Simulation summary

A neutral germanium-on-copper antisite in yttrium copper manganese germanide YCuMnGe₂ (space group I-4m2, tetragonal) (relative to the pure elements, supercell of 25 atoms) was studied in DFT-HSE06 (remark: doubtful: it includes the strain energy of another functional's geometry), where its formation energy equals 1.34 eV. Within DFT-r2SCAN, a neutral antimony self-interstitial in ordered In₀.₂Ga₀.₂Al₀.₆Sb (space group Imm2, orthorhombic) (relative to the pure elements, supercell of 50 atoms) is found to have a formation energy of 3.66 eV. Al substituting for Pt in Y5Pt2Ag (space group Fmmm) (1 in 8) was studied in DFT-PBEsol, where its average DOS within approximately ±0.4 eV of the Fermi level equals 1.063 states/eV per atom. Vanadium on the iridium site in calcium iridium oxide CaIrO₃ (space group P6₃22, hexagonal) (1-in-6 replacement) was studied in DFT (LDA), where its average DOS within approximately ±0.4 eV of the Fermi level equals 0.402 states/eV per atom. Within DFT-HSE06, the (010) surface of titanium cobalt arsenide TiCoAs (space group Pnma, orthorhombic) (5.5 Å thick layer) is found to have an average DOS within approximately ±0.2 eV of the Fermi level of 0.630 states/eV per atom. Within r2SCAN+D3(BJ), aluminum on the gallium site (site 1 of 3) in ordered In₀.₂₅Ga₀.₇₅As (space group Pm, monoclinic) (1-in-12 replacement) is found to have an energy of substitution of -0.34 eV. Within DFT-r2SCAN, a neutral magnesium-on-zinc antisite in magnesium zinc antimonide Mg₂ZnSb₂ (space group P3m1, trigonal) (relative to the pure elements, supercell of 45 atoms) is found to have a formation energy of -0.76 eV. Y4Ni2AlGa (space group P4/mmm) was studied in DFT-PBEsol, where its average DOS within approximately ±0.4 eV of the Fermi level equals 0.635 states/eV per atom and its ΔH_mix relative to Y₂NiGa (P4/mmm) and Y₂NiAl (P4/mmm) equals 5.051 meV per atom.